Simulation summary

formula & case & functional & remark & binding energy of the Ir 4f7/2 photoemission line (zero at the Fermi level, calibrated using one measured line) [eV] & XPS chemical shift of Ir 4f7/2 from the substrate component [eV] & Ir 4f7/2 core-level shift excluding final-state screening, relative to the same line of the substrate [eV] & screening component of the substrate-referenced iridium 4f7/2 binding-energy shift [eV] \\
\hline
Ir(111), with a quarter layer of O in fcc hollows (2×2) & surface Ir atom (bonded to 9 Ir, and to S of the adsorbate; 1.1 Å below the adsorbate-free surface's top heavy atom) beside intact adsorbed EtSH, coverage 0.98 per nm² & r2SCAN ΔSCF on r2SCAN+rVV10 geometries & its lab check passed, but had no case like this & 60.52 & -0.29 & -0.47 & 0.18 \\